* RhCa4Sb [No. 15]: DFT-r2SCAN ρλ product along the least favorable axis 86.9 ×10⁻¹⁶ Ω m², current spin polarization 22 %
* GaZr2Hf [No. 123]: DFT-r2SCAN ρλ product along the least favorable axis 14.2 ×10⁻¹⁶ Ω m²
* Na2InPuTe4 [P2/m]: r²SCAN+rVV10 ρλ product along the least favorable axis 957 ×10⁻¹⁶ Ω m²
* AlAg3Mg2 [No. 65]: DFT-r2SCAN ρλ product along the least favorable axis 13.9 ×10⁻¹⁶ Ω m²
* Hf9InAl2 [P4/mmm]: DFT-r2SCAN ρλ product along the least favorable axis 16.8 ×10⁻¹⁶ Ω m²
* LaY2Se3 [P-3m1]: r²SCAN+rVV10 ρλ product along the least favorable axis 15.0 ×10⁻¹⁶ Ω m²
* Hf3CN2 [No. 164]: DFT-r2SCAN ρλ product along the least favorable axis 9.30 ×10⁻¹⁶ Ω m²
* Hf4AuN3 [No. 194]: DFT-r2SCAN ρλ product along the least favorable axis 36.2 ×10⁻¹⁶ Ω m²